crystal & space group & method & V/N [Å3/atom] \\
\hline
BaDy2O4 & Pnma & r2SCAN0 & 15.4 \\